First-principles data

Measurements on GaAs (phase not stated) find a band gap of 1.4 eV (n+ layer, rounded value). Within GW (G0W0 from PBE), wurtzite gallium monoarsenide is found to have a calculated E_g of 0.9 eV.